At the transition-state theory on rev-vdW-DF2//r²SCAN+rVV10 level, the etch step (*Ge)(*GeH)2GeH + H2O(g) → (*Ge)(*GeH)2Ge(OH) + H2(g) (H2O replacing H) on Ge(110), with one H on each top Ge atom (1.36 nm² cell) (remark: r2SCAN+rVV10 missed its lab check on barriers) shows a log₁₀[r(1 Torr, 25 °C)/s⁻¹] for reaction from the gas phase (r per free site) of -21.6, a log₁₀[r(1 Torr, 250 °C)/s⁻¹] for reaction from the gas phase (r per free site) of -11.3, a log₁₀[r(1 Torr, 600 °C)/s⁻¹] for reaction from the gas phase (r per free site) of -5.6 and a log₁₀[k(25 °C)/s⁻¹] for reaction from the adsorbed complex of -15.1.
According to transition-state theory on RPBE//r²SCAN+rVV10, the reaction PH3(g) → PH2* + H* (dissociative adsorption; PH2 goes to the Si atom and H to the Ge atom) at two bonded surface atoms (bare Si and bare Ge) on otherwise H-covered Si(110) (1.25 nm² cell) (remark: r2SCAN+rVV10 missed its lab check on barriers) has a log10 of the gas-surface reaction rate in s⁻¹ per free site at a reactant gas pressure of 1 Torr and 400 °C of -0.3, a log10 of the gas-surface reaction rate in s⁻¹ per free site at a reactant gas pressure of 1 Torr and 600 °C of 0.3, a log10 of the gas-surface reaction rate in s⁻¹ per free site at a reactant gas pressure of 1 Torr and 800 °C of 0.7, a log10 of the gas-surface reaction rate in s⁻¹ per free site at a reactant gas pressure of 1 Torr and 1000 °C of 1.0, a lg(k/s⁻¹), adsorbed state → TS, at 400 °C of 8.0 and a lg(k/s⁻¹), adsorbed state → TS, at 600 °C of 9.1.
At the transition-state theory on HSE06-D3(BJ)//r²SCAN+rVV10 with a CCSD(T) cluster correction level, the etch step (*Si)(*SiF)SiF2 + HF(g) → (*Si)SiF3 + *SiHF (HF breaking the Si-Si chain bond; once the site has reacted with 1 F2) on Si(110) with a monolayer of F (one on each outermost Si atom) (1.25 nm² surface cell) (remark: r2SCAN+rVV10 missed its lab check on barriers) shows a log₁₀[r(1 Torr, 25 °C)/s⁻¹] for reaction from the gas phase (r per free site) of -24.2, a log₁₀[r(1 Torr, 250 °C)/s⁻¹] for reaction from the gas phase (r per free site) of -12.7, a log₁₀[r(1 Torr, 600 °C)/s⁻¹] for reaction from the gas phase (r per free site) of -6.5, a log₁₀[k(25 °C)/s⁻¹] for reaction from the adsorbed complex of -17.9 and a log₁₀[k(250 °C)/s⁻¹] for reaction from the adsorbed complex of -5.2.
At the transition-state theory on rev-vdW-DF2//r²SCAN+rVV10 level, the ligand transfer F* + SiCl3(CH3) → Cl* + SiFCl2(CH3), which hands Cl to a top Si atom (originally bonded to 3 O and 1 F) on F-covered α-cristobalite SiO<sub>2</sub>(101), 4.9 F per nm² (1.63 nm² surface cell) (remark: r2SCAN+rVV10 missed its lab check on barriers) shows a log10 of the rate of passing over the activation barrier in s⁻¹ per available site, gas reactant at 1 Torr, 150 °C of -20.0, a log10 of the rate of passing over the activation barrier in s⁻¹ per available site, gas reactant at 1 Torr, 250 °C of -16.1, a log10 of the rate of passing over the activation barrier in s⁻¹ per available site, gas reactant at 1 Torr, 350 °C of -13.4, a log10 of the rate coefficient in s⁻¹ for crossing the activation barrier from the adsorbed state, 150 °C of -11.8, a log10 of the rate coefficient in s⁻¹ for crossing the activation barrier from the adsorbed state, 250 °C of -7.3 and a log10 of the rate coefficient in s⁻¹ for crossing the activation barrier from the adsorbed state, 350 °C of -4.3.
According to transition-state theory on ωB97M-V//r²SCAN+rVV10, the reaction Al(CH3)3(g) + H* → Al(CH3)2* + CH4(g) (exchange with a surface group; the two bonds swap partners) at a surface C atom at a step's edge on H-covered 4H-SiC(0001) with bilayer steps (2.62 nm² cell) (remark: not checked against measurements) has a log10 of the gas-surface reaction rate in s⁻¹ per free site at a reactant gas pressure of 1 Torr and 1100 °C of -4.9, a log10 of the gas-surface reaction rate in s⁻¹ per free site at a reactant gas pressure of 1 Torr and 1350 °C of -3.9, a log10 of the gas-surface reaction rate in s⁻¹ per free site at a reactant gas pressure of 1 Torr and 1600 °C of -3.2, a lg(k/s⁻¹), adsorbed state → TS, at 1100 °C of 5.1, a lg(k/s⁻¹), adsorbed state → TS, at 1350 °C of 6.3 and a lg(k/s⁻¹), adsorbed state → TS, at 1600 °C of 7.1.
According to transition-state theory on HSE06-D3(BJ)//r²SCAN+rVV10, the etch step (*NH)2(*O)SiF + HF(g) → (*NH)2SiF2 + *OH (HF breaking the Si-O back bond) on amorphous Si2N2O with 1.7 NH2, 3.4 OH and 3.4 NH per nm² (at the Si that starts bonded to F at 1.59, O at 1.64, N at 1.69 and N at 1.71 Å, whose 1.64 Å bond breaks, 1.18 nm² cell) (remark: r2SCAN+rVV10 missed its lab check on barriers; its edge-sharing tetrahedra may be unusually reactive; one patch of a glass that a learned potential made; one site of one small amorphous model; the surface is metastable, as it has a lower form) has a log₁₀[r(1 Torr, 25 °C)/s⁻¹] for reaction from the gas phase (r per free site) of -15.3, a log₁₀[r(1 Torr, 250 °C)/s⁻¹] for reaction from the gas phase (r per free site) of -7.7, a log₁₀[r(1 Torr, 600 °C)/s⁻¹] for reaction from the gas phase (r per free site) of -3.5, a log₁₀[k(25 °C)/s⁻¹] for reaction from the adsorbed complex of -11.7, a log₁₀[k(250 °C)/s⁻¹] for reaction from the adsorbed complex of -1.5 and a log₁₀[k(600 °C)/s⁻¹] for reaction from the adsorbed complex of 3.9.
At the transition-state theory on HSE06-D3(BJ)//r²SCAN+rVV10 with a CCSD(T) cluster correction level, the etch step (*N)2(*NH)SiF + HF(g) → (*N)2SiF2···*NH2 (HF adding across the Si-N back bond (to *NH); biaxially strained by -2%) on β-Si3N4(0001) with 6.0 NH2 and 6.0 NH per nm² (1.44 nm² cell) (remark: r2SCAN+rVV10 missed its lab check on barriers; a lower path may exist) shows a log₁₀[r(1 Torr, 25 °C)/s⁻¹] for reaction from the gas phase (r per free site) of -15.2, a log₁₀[r(1 Torr, 250 °C)/s⁻¹] for reaction from the gas phase (r per free site) of -7.7, a log₁₀[r(1 Torr, 600 °C)/s⁻¹] for reaction from the gas phase (r per free site) of -3.7, a log₁₀[k(25 °C)/s⁻¹] for reaction from the adsorbed complex of -12.2, a log₁₀[k(250 °C)/s⁻¹] for reaction from the adsorbed complex of -1.9 and a log₁₀[k(600 °C)/s⁻¹] for reaction from the adsorbed complex of 3.4.
At the transition-state theory on HSE06-D3(BJ)//r²SCAN+rVV10 level, the etch step CF4(g) → CF3 (on 1 Hf and 1 O) + F (on 2 Hf) (CF4 breaking its C-F bond) on unmodified (001) face of monoclinic-phase HfO<sub>2</sub> (1.06 nm² surface cell) (remark: not checked against measurements; the surface is metastable, as it has a lower form) shows a log10 of the rate of passing over the activation barrier in s⁻¹ per available site, gas reactant at 1 Torr, 25 °C of -26.0, a log10 of the rate of passing over the activation barrier in s⁻¹ per available site, gas reactant at 1 Torr, 250 °C of -14.0, a log10 of the rate of passing over the activation barrier in s⁻¹ per available site, gas reactant at 1 Torr, 600 °C of -7.4, a log10 of the rate coefficient in s⁻¹ for crossing the activation barrier from the adsorbed state, 25 °C of -18.8 and a log10 of the rate coefficient in s⁻¹ for crossing the activation barrier from the adsorbed state, 250 °C of -5.6.
According to transition-state theory on HSE06-D3(BJ)//r²SCAN+rVV10, the etch step *Zr + *OH + HF(g) → *Zr-F + H2O(g) (HF turning OH into H2O) on hydroxylated monoclinic ZrO<sub>2</sub>(001) surface bearing 7.5 bridging OH/nm² (1.07 nm² surface cell) (remark: not checked against measurements; the products lie above the transition state) has a log10 of the rate of passing over the activation barrier in s⁻¹ per available site, gas reactant at 1 Torr, 600 °C of 4.3, a log10 of the rate coefficient in s⁻¹ for crossing the activation barrier from the adsorbed state, 25 °C of 11.5, a log10 of the rate coefficient in s⁻¹ for crossing the activation barrier from the adsorbed state, 250 °C of 11.7 and a log10 of the rate coefficient in s⁻¹ for crossing the activation barrier from the adsorbed state, 600 °C of 11.8.
According to transition-state theory on rev-vdW-DF2//r²SCAN+rVV10, the ligand transfer F* + AlCl(CH3)2 → CH3* + AlFCl(CH3), which hands CH3 to a top Hf atom (originally bonded to 6 F) on amorphous HfOF<sub>2</sub> (1.39 nm² surface cell) (remark: r2SCAN+rVV10 missed its lab check on barriers; a higher saddle may lie on the way; a lower path may exist; one site of one small amorphous model; the barrier may be largely the molecule's release from another site; the products lie above the transition state) has a log10 of the rate of passing over the activation barrier in s⁻¹ per available site, gas reactant at 1 Torr, 350 °C of 1.3, a log10 of the rate coefficient in s⁻¹ for crossing the activation barrier from the adsorbed state, 150 °C of -3.0, a log10 of the rate coefficient in s⁻¹ for crossing the activation barrier from the adsorbed state, 250 °C of -0.2 and a log10 of the rate coefficient in s⁻¹ for crossing the activation barrier from the adsorbed state, 350 °C of 1.7.
According to transition-state theory on ωB97M-V//r²SCAN+rVV10, the reaction N-AlCl2* + N2H4 → N-AlCl(NHNH2)* + HCl (co-reactant's ligand exchange; following N-H* + AlCl3 → N-AlCl2* + HCl; the grafted Al is bonded to one N and two NH2 of the surface) on AlN(10-10) fully covered by NH<sub>2</sub> on the top Al sites and H on the top N sites, one per site (0.93 nm² surface cell) (remark: r2SCAN+rVV10 missed its lab check on barriers; a higher saddle may lie on the way; the products lie above the transition state) has a log10 of the gas-surface reaction rate in s⁻¹ per free site at a reactant gas pressure of 1 Torr and 100 °C of -4.1, a log10 of the gas-surface reaction rate in s⁻¹ per free site at a reactant gas pressure of 1 Torr and 200 °C of -3.1, a log10 of the gas-surface reaction rate in s⁻¹ per free site at a reactant gas pressure of 1 Torr and 300 °C of -2.4, a log10 of the gas-surface reaction rate in s⁻¹ per free site at a reactant gas pressure of 1 Torr and 400 °C of -1.9, a lg(k/s⁻¹), adsorbed state → TS, at 100 °C of -0.9 and a lg(k/s⁻¹), adsorbed state → TS, at 200 °C of 1.7.
At the transition-state theory on rev-vdW-DF2//r²SCAN+rVV10 level, the etch step Cl2(g) → Cl (on 1 Al) + Cl (on 1 O) (Cl2 breaking its Cl-Cl bond) on unmodified α-Al<sub>2</sub>O<sub>3</sub>(0001) surface (1.37 nm² surface cell) (remark: not checked against measurements) shows a log10 of the rate of passing over the activation barrier in s⁻¹ per available site, gas reactant at 1 Torr, 250 °C of 4.0, a log10 of the rate of passing over the activation barrier in s⁻¹ per available site, gas reactant at 1 Torr, 600 °C of 3.4, a log10 of the rate coefficient in s⁻¹ for crossing the activation barrier from the adsorbed state, 25 °C of 5.6, a log10 of the rate coefficient in s⁻¹ for crossing the activation barrier from the adsorbed state, 250 °C of 8.5 and a log10 of the rate coefficient in s⁻¹ for crossing the activation barrier from the adsorbed state, 600 °C of 10.1.
According to transition-state theory on r²SCAN+rVV10, the etch step CH2F2(g) → CH2F (on 1 N) + F (on 1 Ga) (CH2F2 breaking its C-F bond) on unpassivated GaN(10-10) surface (0.99 nm² surface cell) (remark: not checked against measurements) has a log₁₀[r(1 Torr, 250 °C)/s⁻¹] for reaction from the gas phase (r per free site) of -4.6, a log₁₀[r(1 Torr, 600 °C)/s⁻¹] for reaction from the gas phase (r per free site) of -1.7, a log₁₀[k(25 °C)/s⁻¹] for reaction from the adsorbed complex of -9.8, a log₁₀[k(250 °C)/s⁻¹] for reaction from the adsorbed complex of 0.0 and a log₁₀[k(600 °C)/s⁻¹] for reaction from the adsorbed complex of 5.2.
At the transition-state theory on HSE06-D3(BJ)//r²SCAN+rVV10 level, the reaction SiH4(g) → SiH3* + H* (dissociative adsorption) at the two atoms of one dimer (bare As and bare As) on GaAs (001) (clean, c(4x4) beta reconstruction) (middle dimer of the dimer group, 1.28 nm² slab cell) (remark: r2SCAN+rVV10 missed its lab check on barriers) shows a log10 of the gas-surface reaction rate in s⁻¹ per free site at a reactant gas pressure of 1 Torr and 400 °C of -6.4, a log10 of the gas-surface reaction rate in s⁻¹ per free site at a reactant gas pressure of 1 Torr and 550 °C of -4.6, a log10 of the gas-surface reaction rate in s⁻¹ per free site at a reactant gas pressure of 1 Torr and 700 °C of -3.3, a lg(k/s⁻¹), adsorbed state → TS, at 400 °C of -0.2, a lg(k/s⁻¹), adsorbed state → TS, at 550 °C of 2.0 and a lg(k/s⁻¹), adsorbed state → TS, at 700 °C of 3.5.
At the transition-state theory on RPBE//r²SCAN+rVV10 level, the reaction SiHCl3(g) → SiHCl2* + Cl* (dissociative adsorption; SiHCl2 goes to the Ge atom and Cl to the Si atom) at the two atoms of one dimer (bare Si and bare Ge) on otherwise H-covered Si0.75Ge0.25(001)-2×1, strained to the lattice of Si (−1.0%) (2.36 nm² cell) (remark: r2SCAN+rVV10 missed its lab check on barriers; one random arrangement of the alloy) shows a log10 of the gas-surface reaction rate in s⁻¹ per free site at a reactant gas pressure of 1 Torr and 400 °C of -3.7, a log10 of the gas-surface reaction rate in s⁻¹ per free site at a reactant gas pressure of 1 Torr and 600 °C of -2.6, a log10 of the gas-surface reaction rate in s⁻¹ per free site at a reactant gas pressure of 1 Torr and 800 °C of -1.8 and a log10 of the gas-surface reaction rate in s⁻¹ per free site at a reactant gas pressure of 1 Torr and 1000 °C of -1.3.
According to transition-state theory on HSE06-D3(BJ)//r²SCAN+rVV10, the ligand transfer F* + HI → I* + HF, which hands I to a top In atom (originally bonded to 3 O and 3 F) on fluorinated bixbyite In2O3(111), with 3.4 F per nm² (1.78 nm² cell) (remark: r2SCAN+rVV10 missed its lab check on barriers) has a log10 of the rate of passing over the activation barrier in s⁻¹ per available site, gas reactant at 1 Torr, 150 °C of 0.0, a log10 of the rate of passing over the activation barrier in s⁻¹ per available site, gas reactant at 1 Torr, 250 °C of 0.5, a log10 of the rate of passing over the activation barrier in s⁻¹ per available site, gas reactant at 1 Torr, 350 °C of 0.8, a log10 of the rate coefficient in s⁻¹ for crossing the activation barrier from the adsorbed state, 150 °C of 6.0, a log10 of the rate coefficient in s⁻¹ for crossing the activation barrier from the adsorbed state, 250 °C of 7.1 and a log10 of the rate coefficient in s⁻¹ for crossing the activation barrier from the adsorbed state, 350 °C of 7.9.
According to transition-state theory on HSE06-D3(BJ)//r²SCAN+rVV10, the ligand transfer F* + SiCl(CH3)3 → Cl* + SiF(CH3)3, which hands Cl to the added Al atom (originally bonded to 5 F) on AlF<sub>3</sub>/α-AlF<sub>3</sub>(01-12) with one AlF<sub>3</sub> unit added (1.92 nm² surface cell) (remark: r2SCAN+rVV10 missed its lab check on barriers; the barrier may be largely the molecule's release from another site) has a log10 of the rate of passing over the activation barrier in s⁻¹ per available site, gas reactant at 1 Torr, 150 °C of -9.2, a log10 of the rate of passing over the activation barrier in s⁻¹ per available site, gas reactant at 1 Torr, 250 °C of -7.3, a log10 of the rate of passing over the activation barrier in s⁻¹ per available site, gas reactant at 1 Torr, 350 °C of -6.0, a log10 of the rate coefficient in s⁻¹ for crossing the activation barrier from the adsorbed state, 150 °C of -8.9, a log10 of the rate coefficient in s⁻¹ for crossing the activation barrier from the adsorbed state, 250 °C of -4.8 and a log10 of the rate coefficient in s⁻¹ for crossing the activation barrier from the adsorbed state, 350 °C of -1.9.
According to transition-state theory on RPBE//r²SCAN+rVV10, the etch step *ZnBr + HBr(g) → *ZnBr-Br + H (on 1 O) (HBr splitting its H-Br bond; once the site has reacted with 1 HBr) on bare a-InGaZnO<sub>4</sub> (at a site with one Zn that starts bonded to O at 1.95, O at 2.03, O at 2.04 and Br at 2.41 Å, 1.16 nm² cell) (remark: not checked against measurements; a barrierless path may exist; one patch of a glass that a learned potential made) has a log₁₀[r(1 Torr, 600 °C)/s⁻¹] for reaction from the gas phase (r per free site) of 1.1.